| crystal | system | method | remark | ground-state partial charge on Mo from Bader analysis [e] | Q_Bader of Mo (final state, incl. core-hole charge) [e] |
|---|---|---|---|---|---|
| bare Mo(110) surface | surface Mo atom (bonded to 10 Mo, and to Cl and Hf of the adsorbate; 0.1 Å below the adsorbate-free surface's top heavy atom) beside reacted HfCp2Cl2 (split into C10H9ClHf (on Mo), H (on Mo) and Cl (on Mo)), θ = 0.89 nm⁻² | r2SCAN on r2SCAN+rVV10 geometries | other products may be lower | -0.08 | -0.52 |